Simulation summary

Within PBEsol on HSE06 geometries, O_i in magnesium monoxide in Fm-3m (charge -1, spin 1/2, about D3d symmetry, nucleus: Mg with 6 O at 2.11 to 2.17 Å, 2.63 Å from the atom with the most spin, mean of 2 alike) (remark: this charge is never the stable one) is found to have a ²⁵Mg quadrupolar coupling constant C_Q of 2.13 MHz and a net unpaired spin inside the atomic Voronoi polyhedron of 0.005 electrons.